DFT results

## Ca2Sn2SbP (P4mm)
DFT-PBEsol results
elastic constant C33: 74.01 GPa
elastic constant C44: 16.39 GPa
Drude plasma energy (mean over directions): 4.122 eV
Drude plasma energy (in the basal plane): 4.896 eV
Drude plasma energy (along c): 1.742 eV
resistivity times mean free path, ρλ (mean over directions): 26.54 10⁻¹⁶ Ω m²

## tetragonal Er₂SbO₂ (I4/mmm, No. 139)
DFT-PBEsol results
energy of formation: -2.58 eV/atom

## trigonal BaSrCu₂Si₂ (P3̄m1, No. 164)
MACE-MPA-0 (machine-learned potential) results
volume: 24.0 Å³/atom

## monoclinic Co₂NiSi₃ (C2/m, No. 12)
DFT-PBEsol results
density: 6.620 g/cm³
mean distance to the nearest neighbour: 2.308 Å
lattice constant a: 7.917 Å
lattice constant b: 3.631 Å
lattice constant c: 4.824 Å
β of the conventional cell: 109.3 °

## ZnSiO3 (P-1)
MACE-MPA-0 (machine-learned potential) results
lowest optical phonon at the zone centre (negative if imaginary): 69.48 cm⁻¹

## hexagonal lead telluride (P6₃/mmc, No. 194)
PBEsol0 results
calculated smallest direct gap: 0.887 eV
experiment: PbTe (rocksalt, Fm-3m): smallest direct gap = 0.32 eV (300 K)

## Rb2AsOF5 (I4mm), +1% biaxial strain in the (110) plane
DFT-r2SCAN results
lowest optical phonon at the zone centre (negative if imaginary): 55.32 cm⁻¹
mean electronic relative permittivity: 2.033
long-wavelength refractive index (mean over directions): 1.426

## tetragonal TiNb₂Rh₃ (P4/mmm, No. 123)
DFT-r2SCAN results
density: 9.786 g/cm³
mean distance to the nearest neighbour: 2.694 Å
lattice constant a: 2.894 Å
lattice constant c: 10.99 Å
mean distance from the Ti site to its 12 nearest neighbours: 2.699 Å